Computed values

DFT-r2SCAN run on SrPtTeO6 (P312, no. 149), evaluated at temperature T = 600 K finished: a-axis lattice thermal conductivity of a single 100 nm grain = 4.8 W/m-K, κ_L ∥ b (within one 100 nm grain) = 4.8 W/m-K, intragranular κ_lat along the c axis (grain size 100 nm) = 1.7 W/m-K
DFT-r2SCAN run on bismuth platinum aluminum oxide BiPtAlO6 (P-31c, no. 163), evaluated at temperature T = 300 K finished: a-axis lattice thermal conductivity of a single 100 nm grain = 9.2 W/m-K, κ_L ∥ b (within one 100 nm grain) = 9.2 W/m-K, intragranular κ_lat along the c axis (grain size 100 nm) = 10 W/m-K
r²SCAN+rVV10 run on 3R-WSe2 (R3m), at 600 K finished: a-axis lattice thermal conductivity of a single 100 nm grain = 15 W/m-K, κ_L ∥ b (within one 100 nm grain) = 15 W/m-K, intragranular κ_lat along the c axis (grain size 100 nm) = 0.52 W/m-K
DFT-r2SCAN run on CaZnSiO4·H2O (Cc), at 600 K finished: a-axis lattice thermal conductivity of a single 100 nm grain = 2.2 W/m-K, κ_L ∥ b (within one 100 nm grain) = 1.8 W/m-K, intragranular κ_lat along the c axis (grain size 100 nm) = 2.3 W/m-K
DFT-r2SCAN run on CuGa2AsSe2 (I-4m2, no. 119), evaluated at temperature T = 300 K finished: a-axis lattice thermal conductivity of a single 100 nm grain = 5.4 W/m-K, κ_L ∥ b (within one 100 nm grain) = 5.4 W/m-K, intragranular κ_lat along the c axis (grain size 100 nm) = 2.6 W/m-K
r²SCAN+rVV10 run on Ba3Se2S (C2/c, no. 15), evaluated at temperature T = 300 K finished: a-axis lattice thermal conductivity of a single 100 nm grain = 3.1 W/m-K, κ_L ∥ b (within one 100 nm grain) = 2.8 W/m-K, intragranular κ_lat along the c axis (grain size 100 nm) = 3.2 W/m-K
r²SCAN+rVV10 run on VW3Se8 (P-6m2), at 600 K finished: a-axis lattice thermal conductivity of a single 100 nm grain = 14 W/m-K, κ_L ∥ b (within one 100 nm grain) = 14 W/m-K, intragranular κ_lat along the c axis (grain size 100 nm) = 0.25 W/m-K
r²SCAN+U run on LiMnO(AsO4) (P-1, no. 2), evaluated at temperature T = 600 K finished: a-axis lattice thermal conductivity of a single 100 nm grain = 3.0 W/m-K, κ_L ∥ b (within one 100 nm grain) = 3.1 W/m-K, intragranular κ_lat along the c axis (grain size 100 nm) = 3.4 W/m-K
DFT-r2SCAN run on magnesium cadmium sulfide MgCdS2 (I-42d, no. 122), evaluated at temperature T = 300 K finished: a-axis lattice thermal conductivity of a single 100 nm grain = 3.2 W/m-K, κ_L ∥ b (within one 100 nm grain) = 3.2 W/m-K, intragranular κ_lat along the c axis (grain size 100 nm) = 3.3 W/m-K
DFT-r2SCAN run on SrCu2GeS4 (C2, no. 5), evaluated at temperature T = 300 K finished: a-axis lattice thermal conductivity of a single 100 nm grain = 0.67 W/m-K, κ_L ∥ b (within one 100 nm grain) = 0.96 W/m-K, intragranular κ_lat along the c axis (grain size 100 nm) = 0.54 W/m-K
DFT-r2SCAN run on NaSr3SbO6 (R-3c, no. 167), evaluated at temperature T = 300 K finished: a-axis lattice thermal conductivity of a single 100 nm grain = 3.2 W/m-K, κ_L ∥ b (within one 100 nm grain) = 3.2 W/m-K, intragranular κ_lat along the c axis (grain size 100 nm) = 3.8 W/m-K
DFT-r2SCAN run on zirconium selenide Zr2Se (Pnnm, no. 58), evaluated at temperature T = 300 K (remark: metallic, and in good metals electrons carry most of the heat; the lattice part leaves out scattering by electrons, so may be too high) finished: a-axis lattice thermal conductivity of a single 100 nm grain = 2.6 W/m-K, κ_L ∥ b (within one 100 nm grain) = 2.9 W/m-K, intragranular κ_lat along the c axis (grain size 100 nm) = 6.5 W/m-K
r²SCAN+rVV10 run on Al2GeTe (I-42d, no. 122), evaluated at temperature T = 300 K finished: a-axis lattice thermal conductivity of a single 100 nm grain = 7.9 W/m-K, κ_L ∥ b (within one 100 nm grain) = 7.9 W/m-K, intragranular κ_lat along the c axis (grain size 100 nm) = 7.3 W/m-K
r²SCAN+U run on lithium chromium diphosphate (P21, no. 4), evaluated at temperature T = 600 K finished: a-axis lattice thermal conductivity of a single 100 nm grain = 2.6 W/m-K, κ_L ∥ b (within one 100 nm grain) = 2.2 W/m-K, intragranular κ_lat along the c axis (grain size 100 nm) = 2.2 W/m-K
DFT-r2SCAN run on Sr2YCu2GaO7 (Ima2), at 300 K finished: a-axis lattice thermal conductivity of a single 100 nm grain = 1.5 W/m-K, κ_L ∥ b (within one 100 nm grain) = 2.8 W/m-K, intragranular κ_lat along the c axis (grain size 100 nm) = 3.3 W/m-K
r²SCAN+U run on MnHfO3 (R-3), at 300 K finished: a-axis lattice thermal conductivity of a single 100 nm grain = 4.0 W/m-K, κ_L ∥ b (within one 100 nm grain) = 4.0 W/m-K, intragranular κ_lat along the c axis (grain size 100 nm) = 3.2 W/m-K
DFT-r2SCAN run on Ba2SrSi6O12N2 (P-3, no. 147), evaluated at temperature T = 600 K finished: a-axis lattice thermal conductivity of a single 100 nm grain = 2.1 W/m-K, κ_L ∥ b (within one 100 nm grain) = 2.1 W/m-K, intragranular κ_lat along the c axis (grain size 100 nm) = 0.98 W/m-K
DFT-r2SCAN run on AlCmO3 (R-3c, no. 167), evaluated at temperature T = 300 K finished: a-axis lattice thermal conductivity of a single 100 nm grain = 4.7 W/m-K, κ_L ∥ b (within one 100 nm grain) = 4.7 W/m-K, intragranular κ_lat along the c axis (grain size 100 nm) = 7.0 W/m-K
DFT-r2SCAN run on CuSiAsS (R3m, no. 160), evaluated at temperature T = 600 K finished: a-axis lattice thermal conductivity of a single 100 nm grain = 4.2 W/m-K, κ_L ∥ b (within one 100 nm grain) = 4.2 W/m-K, intragranular κ_lat along the c axis (grain size 100 nm) = 2.3 W/m-K
DFT-r2SCAN run on ZnMn3Cr8S16 (R3m), at 300 K finished: a-axis lattice thermal conductivity of a single 100 nm grain = 6.7 W/m-K, κ_L ∥ b (within one 100 nm grain) = 6.7 W/m-K, intragranular κ_lat along the c axis (grain size 100 nm) = 6.9 W/m-K
r²SCAN+rVV10 run on AgCu2NbSe4 (P-42m), at 600 K finished: a-axis lattice thermal conductivity of a single 100 nm grain = 1.3 W/m-K, κ_L ∥ b (within one 100 nm grain) = 1.3 W/m-K, intragranular κ_lat along the c axis (grain size 100 nm) = 0.89 W/m-K
DFT-r2SCAN run on MgPt(BO3)2 (R-3, no. 148), evaluated at temperature T = 300 K finished: a-axis lattice thermal conductivity of a single 100 nm grain = 16 W/m-K, κ_L ∥ b (within one 100 nm grain) = 16 W/m-K, intragranular κ_lat along the c axis (grain size 100 nm) = 7.9 W/m-K
DFT-r2SCAN run on barium copper tin sulfide (P3121, no. 152), evaluated at temperature T = 300 K finished: a-axis lattice thermal conductivity of a single 100 nm grain = 1.2 W/m-K, κ_L ∥ b (within one 100 nm grain) = 1.2 W/m-K, intragranular κ_lat along the c axis (grain size 100 nm) = 1.1 W/m-K
DFT-r2SCAN run on titanium tin oxide Ti2Sn3O10 (Cmm2, no. 35), evaluated at temperature T = 600 K finished: a-axis lattice thermal conductivity of a single 100 nm grain = 3.0 W/m-K, κ_L ∥ b (within one 100 nm grain) = 2.8 W/m-K, intragranular κ_lat along the c axis (grain size 100 nm) = 2.9 W/m-K
DFT-r2SCAN run on scandium rhodium oxide Sc3RhO6 (R-3, no. 148), evaluated at temperature T = 300 K finished: a-axis lattice thermal conductivity of a single 100 nm grain = 9.4 W/m-K, κ_L ∥ b (within one 100 nm grain) = 9.4 W/m-K, intragranular κ_lat along the c axis (grain size 100 nm) = 8.2 W/m-K
DFT-r2SCAN run on cupric selenate (C2/c, no. 15), evaluated at temperature T = 600 K finished: a-axis lattice thermal conductivity of a single 100 nm grain = 3.2 W/m-K, κ_L ∥ b (within one 100 nm grain) = 1.1 W/m-K, intragranular κ_lat along the c axis (grain size 100 nm) = 2.5 W/m-K
DFT-r2SCAN run on potassium lanthanum niobium oxide KLa2NbO6 (C2/m, no. 12), evaluated at temperature T = 300 K finished: a-axis lattice thermal conductivity of a single 100 nm grain = 2.9 W/m-K, κ_L ∥ b (within one 100 nm grain) = 3.3 W/m-K, intragranular κ_lat along the c axis (grain size 100 nm) = 2.2 W/m-K
r²SCAN+rVV10 run on AuSbSe (Cm), at 300 K (remark: metallic, and in good metals electrons carry most of the heat; the lattice part leaves out scattering by electrons, so may be too high) finished: a-axis lattice thermal conductivity of a single 100 nm grain = 1.4 W/m-K, κ_L ∥ b (within one 100 nm grain) = 6.2 W/m-K, intragranular κ_lat along the c axis (grain size 100 nm) = 2.7 W/m-K
DFT-r2SCAN run on double perovskite La2ZnPtO6, evaluated at temperature T = 300 K finished: a-axis lattice thermal conductivity of a single 100 nm grain = 3.0 W/m-K, κ_L ∥ b (within one 100 nm grain) = 2.6 W/m-K, intragranular κ_lat along the c axis (grain size 100 nm) = 3.1 W/m-K
DFT-r2SCAN run on magnesium cadmium oxide MgCd2O3 (P-3m1, no. 164), evaluated at temperature T = 300 K finished: a-axis lattice thermal conductivity of a single 100 nm grain = 5.2 W/m-K, κ_L ∥ b (within one 100 nm grain) = 5.2 W/m-K, intragranular κ_lat along the c axis (grain size 100 nm) = 3.6 W/m-K
r²SCAN+U+rVV10 run on rubidium cobalt trichloride (P63/mmc, no. 194), evaluated at temperature T = 300 K finished: a-axis lattice thermal conductivity of a single 100 nm grain = 0.57 W/m-K, κ_L ∥ b (within one 100 nm grain) = 0.57 W/m-K, intragranular κ_lat along the c axis (grain size 100 nm) = 2.5 W/m-K
r²SCAN+rVV10 run on NiP2S6 (C2, no. 5), evaluated at temperature T = 600 K finished: a-axis lattice thermal conductivity of a single 100 nm grain = 4.0 W/m-K, κ_L ∥ b (within one 100 nm grain) = 3.8 W/m-K, intragranular κ_lat along the c axis (grain size 100 nm) = 1.0 W/m-K